formula & space group & case & method & surface energy per unit area [J/m^2] \\
\hline
C1 Cr3 N1(130) surface & Cmcm, No. 63 & - & r²SCAN & 1.77 \\
BiAlTeO6 & P312 & (10-10) surface & r²SCAN+rVV10 & 1.24 \\
hR24-tungsten triboride(11$\bar{2}$3) surface & - & - & r²SCAN+rVV10 & 3.32 \\
Bi1 Te3 Zr4(001) surface & Pmmn, No. 59 & - & r²SCAN & 0.09 \\